marcasite-type FeSe2 (space group Pnnm), (010) surface, 5.8 Å film by PBEsol (remark: doubtful) -> E<sub>vac</sub> − E<sub>F</sub> 5.10 eV
SeSnTe (space group P3m1), (11-20) facet, 4.1 Å slab by r2SCAN -> E<sub>vac</sub> − E<sub>F</sub> 4.83 eV
hcp Tc (space group P6<sub>3</sub>/mmc), (0001) facet, 4.4 Å slab by PBE -> E<sub>vac</sub> − E<sub>F</sub> 4.64 eV; vs expt.: Tc (P63/mmc): work function 4.58 eV (polycrystal)
cementite-type PPd<sub>3</sub>, (010) facet, 11.1 Å slab by PBEsol -> E<sub>vac</sub> − E<sub>F</sub> 4.53 eV
AsGa (space group R-3m), (0001) facet, 13.3 Å slab by r2SCAN -> E<sub>vac</sub> − E<sub>F</sub> 4.13 eV; vs expt.: AsGa (F-43m): work function 4.8 eV
Al<sub>3</sub>Ir (space group C2/m), (010) facet, 5.8 Å slab by LDA -> E<sub>vac</sub> − E<sub>F</sub> 4.26 eV
HfN<sub>3</sub>Zr<sub>2</sub> (space group P-3m1), (10-10) facet, 8.3 Å slab by LDA -> E<sub>vac</sub> − E<sub>F</sub> 4.01 eV
Nb2CrMnP2 (space group Pmn21), (100) surface, 3.5 Å film by PBEsol -> E<sub>vac</sub> − E<sub>F</sub> 4.24 eV